Relaxed structures from a DFT study of these cases:
- an O dangling bond (backed by one Si) with added OH near the interface of SiO2 on Si(001) (model 2)
- an O dangling bond (backed by one Si) near the interface of SiO2 on Si(001) (model 2)

They can include metastable forms and reference structures, such as a clean host or a free molecule. Learned potentials proposed many of the starting structures, and made any amorphous part.

A periodic cell (H6O85Si167), relaxed in r2SCAN:
258
Lattice="12.1738 0 0 0 12.1738 0 0.0833 -0.0539 29.9199" pbc="T T T"
H 12.149 8.222 0.096
Si 9.096 6.979 0.204
Si 7.043 10.761 0.531
Si 4.024 5.206 0.619
O 7.864 7.941 0.665
Si 0.926 0.41 0.83
O 8.641 5.586 0.898
O 3.749 6.751 1.03
H 3.518 1.224 1.074
Si 10.042 3.016 1.106
Si 11.177 7.778 1.111
O 2.034 11.42 1.144
Si 4.899 1.76 1.184
Si 12.17 4.113 1.292
Si 10.908 11.646 1.28
Si 7.312 8.85 1.933
O 2.963 9.088 1.874
Si 6.136 0.06 2.197
Si 8.716 4.612 2.218
Si 1.121 2.333 2.315
Si 4.699 3.751 2.342
Si 3.505 7.627 2.389
Si 9.905 1.154 2.489
Si 12.034 6.092 2.507
Si 10.984 9.663 2.491
Si 2.504 10.555 2.451
Si 6.708 4.284 3.505
Si 5.565 7.989 3.474
Si 7.911 0.663 3.632
Si 9.014 9.193 3.629
Si 4.346 11.492 3.604
Si 2.948 2.997 3.685
Si 1.786 6.68 3.728
Si 10.24 5.469 3.834
Si 0.634 10.225 3.84
Si 11.631 1.81 3.885
Si 6.111 6.127 4.883
Si 3.67 1.155 4.974
Si 7.292 2.49 4.973
Si 4.926 9.703 4.998
Si 8.476 10.999 5.02
Si 2.383 4.832 5.057
Si 9.616 7.358 5.058
Si 0.04 12.107 5.139
Si 10.956 3.66 5.159
Si 1.214 8.434 5.184
Si 5.48 1.83 6.344
Si 4.282 5.479 6.309
Si 1.888 0.562 6.422
Si 9.094 3.035 6.42
Si 7.832 6.703 6.405
Si 11.487 7.888 6.439
Si 3.1 9.095 6.407
Si 6.688 10.352 6.398
Si 10.323 11.538 6.406
Si 0.605 4.269 6.487
Si 6.087 0.009 7.732
Si 4.876 3.657 7.715
Si 3.674 7.27 7.748
Si 9.727 1.195 7.759
Si 1.243 2.398 7.773
Si 8.488 4.873 7.763
Si 12.134 6.088 7.82
Si 7.265 8.53 7.77
Si 10.927 9.729 7.786
Si 2.479 10.92 7.778
Si 7.913 0.579 9.109
Si 11.576 1.776 9.117
Si 3.062 3.037 9.116
Si 6.681 4.246 9.127
Si 1.827 6.713 9.122
Si 5.456 7.915 9.138
Si 9.098 9.116 9.126
Si 0.616 10.33 9.115
Si 4.289 11.572 9.123
Si 10.31 5.458 9.154
Si 3.666 1.203 10.494
Si 7.285 2.385 10.466
Si 10.94 3.597 10.464
Si 2.439 4.873 10.459
Si 6.096 6.096 10.479
Si 9.721 7.314 10.491
Si 1.222 8.534 10.507
Si 4.867 9.757 10.495
Si 8.522 10.943 10.492
Si 12.191 12.132 10.51
Si 9.115 2.956 11.814
Si 0.599 4.247 11.789
Si 4.271 5.48 11.82
Si 6.694 10.365 11.847
Si 1.858 0.562 11.874
Si 5.483 1.789 11.87
Si 7.908 6.726 11.854
Si 11.543 7.935 11.853
Si 3.041 9.184 11.869
Si 10.362 11.498 11.87
Si 1.251 2.437 13.137
Si 8.502 4.821 13.094
Si 12.124 6.068 13.131
Si 3.688 7.334 13.144
Si 9.713 1.13 13.21
Si 4.905 3.655 13.178
Si 7.352 8.597 13.223
Si 10.982 9.717 13.324
Si 6.036 12.124 13.268
Si 2.431 10.942 13.352
Si 11.603 1.786 14.447
Si 1.802 6.734 14.382
Si 3.083 3.034 14.5
Si 6.744 4.263 14.53
Si 10.274 5.423 14.466
Si 5.519 7.955 14.513
Si 7.875 0.513 14.601
Si 9.14 9.159 14.706
Si 0.601 10.341 14.769
Si 4.27 11.497 14.755
Si 2.547 4.976 15.692
Si 10.98 3.593 15.771
Si 6.357 6.197 15.817
Si 7.408 2.441 15.854
Si 9.407 7.107 15.876
Si 12.154 0.139 16.019
Si 3.67 1.281 15.963
Si 1.163 8.343 15.979
Si 4.865 9.564 16.121
Si 8.496 10.978 16.159
O 7.871 6.649 16.439
Si 0.616 4.474 16.951
Si 4.228 6.025 17.031
Si 11.492 7.28 17.136
Si 5.573 1.983 17.195
Si 9.366 2.6 17.182
Si 10.108 0.269 17.255
Si 1.799 0.902 17.346
Si 3.218 8.215 17.295
Si 6.761 9.944 17.544
O 12.127 5.843 17.602
O 5.328 3.325 18.083
O 6.032 0.838 18.244
H 2.169 11.942 18.231
Si 1.466 2.991 18.513
O 11.349 8.071 18.543
O 9.176 3.385 18.637
Si 4.277 4.393 18.699
O 3.012 8.514 18.904
O 2.9 3.594 19.032
Si 6.037 11.598 19.012
O 9.92 10.155 19.193
O 8.848 7.838 19.44
Si 7.293 8.38 19.356
Si 10.498 11.65 19.413
O 6.271 7.107 19.499
Si 10.258 8.633 19.569
O 4.541 11.356 19.605
O 0.492 2.923 19.808
O 12.071 11.677 19.863
O 4.882 4.925 20.101
Si 8.933 3.214 20.233
O 7.072 11.7 20.261
O 7.914 1.985 20.466
Si 2.959 8.319 20.512
H 7.064 9.197 20.57
O 9.657 0.066 20.671
Si 5.398 6.349 20.658
O 2.345 0.023 20.798
Si 8.126 0.481 21.019
O 10.331 2.876 20.968
O 8.283 4.512 20.96
O 4.095 7.26 21.006
O 1.463 7.903 20.963
O 10.99 8.643 21.001
Si 3.671 11.264 20.958
Si 11.914 2.742 21.217
O 3.262 9.732 21.221
Si 0.769 12.095 21.176
Si 12.219 7.896 21.745
O 0.184 1.296 21.785
O 11.751 6.356 21.836
O 6.335 5.979 21.936
O 4.584 11.723 22.204
O 0.148 3.833 22.319
Si 7.38 4.779 22.295
O 0.679 10.957 22.295
H 7.929 0.384 22.468
O 6.653 3.382 22.711
Si 12.045 5.269 22.981
O 0.139 8.621 23.204
O 8.282 5.212 23.577
Si 0.065 10.202 23.565
Si 4.645 0.011 23.74
O 5.005 1.579 23.734
O 1.189 5.761 23.756
O 10.733 10.751 23.792
O 10.847 5.288 24.047
Si 6.17 2.635 24.069
O 3.193 11.915 24.42
Si 9.445 4.792 24.632
O 5.748 11.406 24.607
O 7.37 1.821 24.808
O 9.57 3.179 24.773
O 8.235 10.641 24.775
O 5.605 6.38 24.929
O 6.33 8.891 24.943
O 0.981 10.512 24.876
O 5.606 3.779 25.04
O 3.281 5.14 25.031
Si 9.753 11.099 25.034
Si 1.707 5.368 25.22
O 9.701 0.538 25.252
Si 6.753 10.395 25.345
Si 8.853 1.907 25.462
Si 4.804 5.086 25.49
Si 2.404 10.989 25.482
O 1.003 3.952 25.639
O 3.31 2.185 25.95
Si 6.055 7.609 25.872
O 3.307 9.724 25.908
O 9.215 5.483 26.079
H 3.405 1.251 26.193
O 1.354 6.577 26.245
O 10.333 10.178 26.227
O 7.392 7.267 26.712
O 0.397 1.549 26.84
O 2.193 11.863 26.84
Si 1.2 2.971 26.906
O 4.864 7.917 26.923
O 8.747 2.209 27.045
O 6.684 10.544 26.974
O 4.829 5.174 27.097
O 2.804 2.706 27.221
Si 8.311 6.071 27.288
Si 3.744 8.999 27.301
O 12.035 8.476 27.469
Si 1.116 7.423 27.61
Si 11.159 9.851 27.565
Si 0.912 0.235 27.679
O 7.37 4.878 27.85
O 12.09 11.155 27.83
O 2.439 8.305 27.952
O 5.627 2.919 28.05
O 5.49 0.296 28.238
O 0.74 3.771 28.21
Si 5.829 4.512 28.16
O 4.432 10.057 28.327
Si 5.846 10.877 28.353
O 9.382 0.139 28.48
O 9.204 6.668 28.509
Si 8.899 1.687 28.553
O 0.906 6.323 28.789
O 10.049 9.776 28.766
Si 5.899 1.665 29.022
O 1.261 0.743 29.176
O 7.495 1.673 29.348
Si 1.213 4.811 29.347
O 9.87 2.652 29.413
O 5.438 5.106 29.607
Si 9.428 11.085 29.58
O 2.813 4.66 29.675

A periodic cell (H6O85Si167), relaxed in r2SCAN:
258
Lattice="12.1738 0 0 0 12.1738 0 0.0833 -0.0539 29.9199" pbc="T T T"
H 12.152 8.221 0.09
Si 9.105 6.978 0.205
Si 7.034 10.751 0.526
Si 4.049 5.211 0.623
O 7.869 7.936 0.663
Si 0.929 0.408 0.816
O 8.648 5.583 0.892
O 3.777 6.758 1.029
H 3.513 1.224 1.071
Si 10.056 3.015 1.096
Si 11.184 7.778 1.109
O 2.035 11.417 1.137
Si 4.895 1.758 1.174
Si 0.012 4.112 1.269
Si 10.908 11.645 1.266
Si 7.316 8.847 1.931
O 2.969 9.088 1.87
Si 6.134 0.06 2.187
Si 8.726 4.607 2.211
Si 1.127 2.33 2.303
Si 4.707 3.747 2.341
Si 3.517 7.63 2.387
Si 2.507 10.555 2.445
Si 9.911 1.153 2.48
Si 12.044 6.086 2.494
Si 10.987 9.666 2.483
Si 6.717 4.28 3.499
Si 5.573 7.99 3.474
Si 7.913 0.663 3.621
Si 9.02 9.193 3.623
Si 4.348 11.493 3.598
Si 2.951 2.996 3.679
Si 1.793 6.678 3.718
Si 10.25 5.467 3.824
Si 0.637 10.225 3.833
Si 11.637 1.81 3.876
Si 6.117 6.125 4.878
Si 3.673 1.155 4.969
Si 7.297 2.487 4.967
Si 2.388 4.832 5.05
Si 9.624 7.356 5.049
Si 4.93 9.705 4.995
Si 8.479 11 5.012
Si 0.044 12.108 5.131
Si 10.962 3.659 5.152
Si 1.218 8.433 5.175
Si 5.483 1.83 6.338
Si 4.287 5.478 6.302
Si 1.891 0.562 6.417
Si 9.099 3.034 6.413
Si 7.839 6.702 6.397
Si 11.493 7.888 6.432
Si 3.103 9.095 6.4
Si 6.692 10.354 6.393
Si 10.326 11.539 6.398
Si 0.61 4.269 6.481
Si 6.09 0.01 7.728
Si 4.879 3.657 7.709
Si 3.678 7.27 7.74
Si 9.731 1.195 7.753
Si 1.246 2.399 7.767
Si 8.492 4.872 7.756
Si 12.138 6.088 7.814
Si 7.27 8.53 7.762
Si 10.93 9.729 7.778
Si 2.482 10.919 7.772
Si 7.916 0.58 9.104
Si 11.579 1.777 9.111
Si 3.065 3.038 9.11
Si 6.684 4.246 9.12
Si 10.313 5.458 9.147
Si 1.83 6.713 9.116
Si 5.46 7.915 9.13
Si 9.102 9.117 9.12
Si 0.618 10.331 9.109
Si 4.291 11.573 9.117
Si 3.667 1.204 10.489
Si 7.287 2.386 10.461
Si 10.942 3.597 10.458
Si 2.441 4.873 10.453
Si 6.098 6.097 10.472
Si 9.724 7.314 10.485
Si 1.224 8.534 10.501
Si 4.869 9.757 10.488
Si 8.524 10.944 10.486
Si 12.193 12.133 10.505
Si 9.117 2.957 11.809
Si 0.6 4.247 11.783
Si 4.274 5.48 11.813
Si 7.911 6.726 11.848
Si 11.545 7.935 11.848
Si 6.696 10.366 11.84
Si 1.858 0.564 11.869
Si 5.485 1.79 11.864
Si 3.043 9.185 11.862
Si 10.363 11.5 11.865
Si 1.25 2.439 13.135
Si 8.503 4.822 13.088
Si 12.124 6.067 13.127
Si 3.689 7.334 13.136
Si 9.714 1.133 13.206
Si 4.905 3.656 13.173
Si 7.353 8.597 13.216
Si 10.983 9.718 13.317
Si 2.432 10.943 13.345
Si 6.037 12.125 13.261
Si 11.601 1.791 14.447
Si 1.804 6.734 14.375
Si 3.084 3.035 14.496
Si 6.745 4.264 14.524
Si 10.274 5.422 14.463
Si 5.519 7.955 14.507
Si 7.875 0.515 14.595
Si 9.14 9.159 14.698
Si 4.27 11.498 14.746
Si 0.602 10.343 14.762
Si 2.545 4.977 15.689
Si 7.407 2.443 15.849
Si 10.976 3.595 15.777
Si 6.356 6.199 15.812
Si 9.406 7.109 15.869
Si 12.155 0.141 16.014
Si 3.671 1.281 15.957
Si 1.164 8.345 15.968
Si 4.863 9.565 16.112
Si 8.496 10.979 16.15
O 7.871 6.651 16.434
Si 0.614 4.48 16.95
Si 4.227 6.027 17.028
Si 11.493 7.285 17.126
Si 10.108 0.266 17.248
Si 5.572 1.985 17.19
Si 9.359 2.595 17.186
Si 1.8 0.907 17.34
Si 3.215 8.218 17.287
Si 6.759 9.948 17.532
O 12.127 5.85 17.601
O 5.317 3.324 18.081
O 6.042 0.845 18.241
H 2.166 11.948 18.229
Si 1.463 2.994 18.509
O 11.347 8.089 18.525
O 9.152 3.361 18.651
Si 4.272 4.396 18.699
O 3.005 8.522 18.894
O 2.893 3.602 19.039
Si 6.036 11.601 19.002
O 9.903 10.158 19.196
Si 7.291 8.383 19.338
O 8.844 7.833 19.414
Si 10.494 11.65 19.407
O 6.263 7.114 19.482
Si 10.25 8.634 19.554
O 4.537 11.364 19.589
O 0.478 2.911 19.796
O 12.067 11.671 19.857
O 4.887 4.927 20.099
Si 8.919 3.206 20.25
O 7.073 11.697 20.25
O 7.897 1.986 20.516
Si 2.953 8.327 20.503
Si 5.393 6.36 20.645
H 7.072 9.196 20.558
O 9.655 0.078 20.661
O 2.342 0.02 20.795
Si 3.674 11.269 20.949
Si 8.122 0.468 21.026
O 10.324 2.883 20.977
O 8.268 4.508 20.97
O 4.084 7.261 20.993
O 1.456 7.916 20.954
O 10.976 8.632 20.988
Si 11.91 2.734 21.21
O 3.269 9.735 21.212
Si 0.765 12.085 21.172
Si 12.209 7.894 21.733
O 0.177 1.288 21.778
O 11.755 6.349 21.813
O 6.336 6.009 21.927
O 4.602 11.733 22.181
O 0.158 3.827 22.306
Si 7.37 4.806 22.299
O 0.669 10.944 22.285
H 7.93 0.34 22.473
O 6.604 3.437 22.744
Si 12.049 5.265 22.96
O 0.115 8.612 23.194
O 8.28 5.227 23.578
Si 12.232 10.194 23.562
Si 4.62 -0.011 23.732
O 4.986 1.564 23.733
O 1.191 5.761 23.736
O 10.727 10.757 23.786
O 10.851 5.284 24.028
Si 6.136 2.637 24.067
O 3.156 11.859 24.348
Si 9.451 4.801 24.624
O 5.734 11.395 24.596
O 7.346 1.866 24.822
O 9.562 3.188 24.768
O 8.226 10.645 24.752
O 5.675 6.34 24.934
O 6.345 8.878 24.918
O 0.97 10.487 24.872
Si 9.743 11.104 25.023
O 5.429 3.707 25.06
O 3.269 5.229 25.067
O 9.674 0.546 25.238
Si 1.679 5.392 25.216
Si 6.748 10.388 25.326
Si 8.842 1.92 25.462
Si 4.79 5.118 25.51
Si 2.398 10.982 25.469
H 3.954 2.577 25.594
O 1.026 3.948 25.616
O 3.252 1.976 25.892
Si 6.081 7.608 25.862
O 3.323 9.717 25.871
O 9.228 5.497 26.07
O 1.279 6.59 26.228
O 10.317 10.186 26.222
O 7.41 7.283 26.721
O 0.417 1.544 26.824
Si 1.244 2.95 26.872
O 4.863 7.903 26.883
O 2.156 11.781 26.852
O 8.742 2.217 27.044
O 6.687 10.527 26.956
O 2.85 2.648 27.131
O 4.837 5.182 27.114
Si 8.328 6.079 27.285
Si 3.746 8.995 27.265
O 12.026 8.499 27.485
Si 1.099 7.436 27.602
Si 11.137 9.868 27.568
Si 0.912 0.223 27.67
O 7.382 4.881 27.829
O 2.443 8.297 27.914
O 12.034 11.188 27.853
O 5.631 2.921 28.036
O 5.527 0.288 28.235
O 0.825 3.765 28.181
Si 5.847 4.513 28.166
O 4.441 10.042 28.301
Si 5.852 10.865 28.336
O 9.346 0.139 28.479
O 9.219 6.665 28.509
Si 8.893 1.694 28.554
O 0.917 6.324 28.779
O 10.018 9.774 28.761
Si 5.901 1.666 29.014
O 1.267 0.743 29.166
Si 1.243 4.813 29.329
O 7.494 1.713 29.357
O 9.886 2.647 29.403
O 5.469 5.101 29.617
Si 9.409 11.086 29.579
O 2.842 4.674 29.669

A periodic cell (H6O85Si167), relaxed in HSE06:
258
Lattice="12.1738 0 0 0 12.1738 0 0.0833 -0.0539 29.9199" pbc="T T T"
H 12.126 8.15 0.069
Si 9.064 6.949 0.223
Si 7.023 10.73 0.577
Si 4.153 5.277 0.709
O 7.847 7.907 0.721
Si 0.937 0.396 0.848
O 8.634 5.552 0.915
Si 10.087 2.997 1.095
O 3.98 6.831 1.108
Si 11.164 7.742 1.107
H 3.538 1.237 1.154
Si 0.045 4.083 1.193
O 2.057 11.425 1.178
Si 4.922 1.762 1.273
Si 10.915 11.63 1.292
O 3.007 9.103 1.917
Si 7.324 8.836 1.983
Si 6.156 0.044 2.246
Si 8.759 4.583 2.229
Si 1.145 2.335 2.304
Si 4.759 3.768 2.402
Si 3.576 7.664 2.45
Si 9.935 1.147 2.499
Si 12.073 6.049 2.455
Si 11.007 9.64 2.486
Si 2.526 10.562 2.482
Si 6.766 4.273 3.549
Si 5.608 8.014 3.554
Si 9.047 9.184 3.643
Si 4.364 11.495 3.642
Si 7.944 0.659 3.653
Si 2.967 3.006 3.691
Si 1.811 6.67 3.7
Si 10.295 5.451 3.818
Si 0.646 10.215 3.845
Si 11.661 1.816 3.883
Si 6.149 6.122 4.913
Si 3.688 1.166 4.987
Si 7.323 2.477 5.003
Si 9.656 7.34 5.049
Si 4.952 9.722 5.05
Si 8.507 10.993 5.032
Si 2.401 4.838 5.057
Si 0.059 12.106 5.134
Si 10.983 3.654 5.165
Si 1.236 8.418 5.174
Si 4.303 5.475 6.312
Si 1.904 0.562 6.423
Si 5.498 1.831 6.357
Si 9.126 3.032 6.433
Si 7.875 6.699 6.413
Si 11.514 7.88 6.437
Si 3.111 9.089 6.415
Si 6.722 10.364 6.423
Si 10.349 11.539 6.411
Si 0.627 4.271 6.491
Si 6.106 0.015 7.746
Si 4.891 3.658 7.72
Si 3.69 7.265 7.749
Si 9.75 1.191 7.766
Si 1.259 2.397 7.772
Si 8.512 4.869 7.771
Si 12.152 6.086 7.823
Si 7.293 8.527 7.772
Si 10.949 9.723 7.781
Si 2.489 10.917 7.777
Si 7.932 0.584 9.113
Si 11.594 1.776 9.117
Si 3.076 3.035 9.115
Si 6.697 4.247 9.126
Si 1.842 6.711 9.122
Si 5.475 7.914 9.131
Si 9.12 9.117 9.126
Si 0.629 10.329 9.114
Si 4.299 11.57 9.119
Si 10.328 5.458 9.158
Si 3.673 1.201 10.489
Si 7.295 2.387 10.463
Si 10.951 3.594 10.46
Si 2.449 4.87 10.453
Si 6.108 6.096 10.472
Si 9.733 7.314 10.489
Si 1.232 8.531 10.503
Si 4.877 9.754 10.484
Si 8.535 10.944 10.487
Si 12.201 12.13 10.506
Si 9.124 2.954 11.806
Si 0.607 4.246 11.779
Si 4.281 5.48 11.808
Si 7.916 6.727 11.848
Si 11.551 7.937 11.848
Si 6.701 10.367 11.832
Si 1.864 0.563 11.867
Si 5.49 1.787 11.86
Si 3.05 9.185 11.857
Si 10.37 11.501 11.864
Si 1.25 2.438 13.127
Si 8.503 4.816 13.079
Si 12.125 6.064 13.117
Si 3.694 7.333 13.127
Si 9.714 1.131 13.202
Si 4.909 3.654 13.163
Si 7.353 8.601 13.206
Si 10.984 9.72 13.314
Si 2.433 10.941 13.336
Si 6.036 12.122 13.254
Si 11.599 1.792 14.437
Si 10.273 5.415 14.446
Si 1.805 6.735 14.356
Si 3.084 3.036 14.479
Si 6.746 4.257 14.515
Si 5.52 7.96 14.495
Si 7.873 0.511 14.585
Si 9.134 9.166 14.688
Si 4.267 11.496 14.736
Si 0.604 10.345 14.752
Si 2.544 4.98 15.665
Si 7.398 2.431 15.841
Si 10.967 3.593 15.767
Si 6.359 6.2 15.787
Si 9.401 7.106 15.836
Si 3.662 1.281 15.938
Si 1.161 8.342 15.947
Si 12.152 0.144 16
Si 4.855 9.565 16.1
Si 8.483 10.98 16.143
O 7.872 6.65 16.403
Si 0.61 4.486 16.924
Si 4.227 6.033 16.993
Si 11.483 7.284 17.088
Si 10.101 0.271 17.222
Si 5.555 1.982 17.178
Si 9.345 2.595 17.175
Si 1.792 0.924 17.324
Si 3.206 8.212 17.265
Si 6.733 9.968 17.532
O 12.116 5.854 17.562
O 5.307 3.339 18.035
O 5.986 0.85 18.25
H 2.162 11.981 18.227
Si 1.46 3.013 18.488
O 11.321 8.086 18.481
O 9.116 3.352 18.638
Si 4.269 4.407 18.665
O 2.984 8.494 18.873
O 2.891 3.617 19.002
Si 6.003 11.613 19.018
O 9.905 10.161 19.147
Si 7.273 8.402 19.334
O 8.822 7.847 19.376
Si 10.486 11.651 19.379
O 6.24 7.143 19.495
Si 10.231 8.636 19.51
O 4.525 11.369 19.64
O 0.486 2.937 19.78
O 12.053 11.687 19.837
O 4.882 4.937 20.061
Si 8.9 3.205 20.241
O 7.057 11.703 20.248
O 7.897 1.977 20.522
Si 2.921 8.305 20.481
O 9.641 0.065 20.63
Si 5.371 6.361 20.636
H 7.082 9.22 20.552
O 2.311 0 20.81
O 10.322 2.899 20.937
O 1.423 7.892 20.925
O 10.953 8.63 20.94
Si 8.119 0.459 21.02
O 8.237 4.488 20.983
O 4.051 7.245 20.979
Si 3.639 11.25 20.981
Si 11.904 2.755 21.183
O 3.226 9.712 21.191
Si 0.732 12.094 21.165
Si 12.172 7.886 21.694
O 0.164 1.309 21.751
O 11.699 6.348 21.775
O 6.3 5.99 21.919
O 0.137 3.842 22.289
Si 7.318 4.778 22.301
O 0.588 10.968 22.284
O 4.519 11.68 22.254
H 7.945 0.317 22.467
O 6.546 3.416 22.743
Si 11.989 5.275 22.932
O 0.065 8.61 23.147
Si 12.18 10.18 23.547
O 8.211 5.202 23.59
O 4.943 1.554 23.735
O 1.111 5.806 23.716
Si 4.569 -0.008 23.788
O 10.68 10.732 23.818
O 10.775 5.274 23.976
Si 6.056 2.651 24.085
O 3.119 11.889 24.448
Si 9.398 4.793 24.62
O 5.695 11.402 24.642
O 9.516 3.185 24.793
O 0.952 10.432 24.836
O 8.177 10.605 24.794
O 7.28 1.901 24.854
O 5.379 3.748 25.044
O 5.544 6.351 25.002
O 6.258 8.879 24.976
Si 9.688 11.089 25.044
O 3.15 5.283 25.111
O 9.595 0.534 25.229
Si 1.565 5.489 25.215
Si 6.692 10.382 25.369
Si 8.78 1.919 25.471
Si 4.67 5.096 25.532
Si 2.343 10.941 25.492
O 0.8 4.115 25.68
Si 6.001 7.603 25.912
O 3.285 9.696 25.915
O 2.77 2.617 26.024
O 9.197 5.51 26.063
O 1.2 6.744 26.167
O 10.277 10.199 26.256
Si 1.306 2.959 26.697
O 7.355 7.268 26.725
O 0.432 1.594 26.885
O 3.471 1.706 26.87
O 2.018 11.686 26.877
O 4.83 7.907 26.983
O 6.645 10.534 26.999
O 8.718 2.191 27.061
O 4.724 5.103 27.148
H 4.205 2.264 27.176
Si 8.276 6.065 27.272
Si 3.708 9.007 27.324
Si 1.06 7.468 27.606
O 11.999 8.55 27.557
Si 11.084 9.903 27.611
Si 0.856 0.238 27.709
O 7.319 4.847 27.759
O 11.914 11.263 27.91
O 2.404 8.306 27.973
O 5.557 2.901 28.125
O 1.415 3.657 28.131
Si 5.803 4.508 28.173
O 5.565 0.296 28.342
O 4.403 10.074 28.34
Si 5.833 10.859 28.389
O 9.272 0.136 28.54
O 9.137 6.63 28.527
Si 8.888 1.704 28.575
O 0.91 6.242 28.679
O 9.965 9.78 28.797
Si 5.926 1.668 29.126
O 1.263 0.721 29.199
Si 1.364 4.78 29.278
O 7.511 1.809 29.412
O 9.92 2.632 29.4
O 5.512 5.115 29.629
Si 9.378 11.087 29.631
O 2.884 4.811 29.853
